Calculations on ScNi3Ga2 (space group C2/m) with r2SCAN yield a shear modulus of 57 GPa and a Young's modulus of 151 GPa.